First-principles data

With r²SCAN ΔSCF, we obtain for an In atom (neighbours O at 2.00, 2.06 and 2.23 Å; H at 1.83 Å; nearest metal Zn at 3.24 Å; 1.83 Å from the defect) at an O vacancy holding one H (charge +1; as H on metal; the missing O was bonded to 2 In and 1 Zn; nearest metals Zn at 2.1 Å, In at 2.1 Å, In at 2.1 Å, Ga at 3.0 Å and Zn at 3.5 Å) in amorphous InGaZnO4 cooled from the melt at 3 K/ps (remark: not checked against measurements; a learned potential made the glass; without the cell's charged background, about 0.2 eV higher per unit of positive charge) an In 3d core-level binding energy shift relative to the In average in the defect-free film of 0.45 eV.